First-principles data

formula  space group  case  theory  result
HfNiCuIn  P-3m1  -  r2SCAN+SOC  density of electronic states g(E) within roughly 0.4 eV on either side of the Fermi level 0.479 states/eV per atom
TiPdNi4  F-43m  C_i^{0}, pure-element reservoirs, 24-atom supercell  r²SCAN  formation energy E_f 1.67 eV